Computed values

When the band of the antisymmetric Si-O stretch of O bonded to two Si (one mode per cell) at the reacting site before the step O-SiHCl2* + H2O → O-SiHCl(OH)* + HCl (earlier: SiHCl3 binds at O-H and loses Cl as HCl) on amorphous SiO2 with 4.1 OH per nm² (1.5 nm² cell) is calculated with rev-vdW-DF2 (remark: not checked against measurements; one small patch, and a learned potential made the glass), the infrared intensity per cell for polarization perpendicular to the surface is 210 km/mol.

We ran LAK on r2SCAN geometries on an O atom (bonded to 2 In and 2 Zn at 1.96 to 2.21 Å) in reduced-density amorphous InGaZnO$_{4}$ (ρ = 5.24 g cm⁻³) (undefected host, quenched structure no. 2) (remark: such values missed their lab check; a learned potential made the glass) and found that its ¹⁷O quadrupolar coupling constant C_Q is -1.63 MHz.

We ran RPBE on 3-atom rhodium cluster on the (0001) surface of ruthenium (not reacted with the substrate) (remark: the same calculation in r2SCAN+rVV10 missed its lab check) and found that its energy of the heaped or upright form less the flat-lying form is 1.96 eV.

When the reaction O-H* + HfI4 → O-HfI3* + HI at a full inhibitor layer of aniline (bound by aniline + OH* → C6H6N* + H2O; 4.2 per nm²) on amorphous HfO2 with 6.7 OH per nm² (1.19 nm² cell, gas at 10 Pa) is calculated with transition-state theory on ωB97M-V//r2SCAN+rVV10 (remark: not checked against measurements; a higher saddle may lie on the way; one patch of a glass that a learned potential made; with estimated vibrations), the log10[k(250 °C)/s⁻¹] for the adsorbed precursor state reacting is -9.1.

We ran PBEsol ΔSCF on r2SCAN+rVV10 geometries on a surface Si atom (bonded to 4 N; 3.6 Å below the adsorbate-free surface's top heavy atom) beside reacted MeSO3H (split into CH3O3S (on Si) and H (on N)) on Si$_{3}$N$_{4}$ (amorphous, 4.3 NH$_{2}$ + 4.3 NH per nm²) (at a coverage of 0.86/nm²) (remark: its lab check passed, but had no case like this; one small patch, and a learned potential made the glass; the surface is metastable, as it has a lower form; other products may be lower) and found that its Si 2p3/2 core-level binding energy (CLBE, from the surface's pre-adsorption vacuum level, aligned to one measured peak) is 105.27 eV and its ΔBE(Si 2p3/2) vs. the substrate peak is 0.16 eV.

We ran rev-vdW-DF2 on the reaction Mo(N(CH3)2)2* + O* → Mo(CH3NCH2)(N(CH3)2)* + OH* on Mo(321) (remark: this method missed its lab check) and found that its E$_{TS}$ − E$_{IS}$, with the reactants adsorbed separately as the initial state is 1.14 eV.

When the etch step H(g) → H (on its neighbour Ge), with the surface's Si-Ge parted (the first reaction of H• near the Si-Ge back bond of (*Ge)2(*GeH)SiH; Ge in place of three of the site's Si neighbours) on H-terminated Si(100)-(2×1), one H per dimer atom (1.18 nm² surface cell) is calculated with HSE06-D3(BJ)//r2SCAN+rVV10 (remark: not checked against measurements), the ΔE from the separated reactants to the product is -0.83 eV.